Calculated properties

HfZrTi [P63/mmc] | r2SCAN | shear elastic modulus: 60.1 GPa | elastic modulus (E): 149 GPa | negative ratio of transverse to axial strain: 0.24 | ρ_calc: 8.43 g cm⁻³ | bulk modulus B: 94.1 GPa | universal anisotropy index A^U: 0.15
orthorhombic Al5Ir2Ba [Immm] | r2SCAN | shear elastic modulus: 42.7 GPa | elastic modulus (E): 99.8 GPa | negative ratio of transverse to axial strain: 0.17 | ρ_calc: 6.51 g cm⁻³ | bulk modulus B: 45.2 GPa | universal anisotropy index A^U: 1.5